monoclinic Sn2OF2(100) slab [C2/m], Sn-terminated, with 2 F beneath by r²SCAN+rVV10 → scalar surface stress ½ Tr f (positive if tensile) 0.0 N/m
AlVO4 [P-1], (001) surface, ending in 3 O over Al by r2SCAN meta-GGA → occupied surface-state level above the bulk VBM 0.13 eV, scalar surface stress ½ Tr f (positive if tensile) -1.1 N/m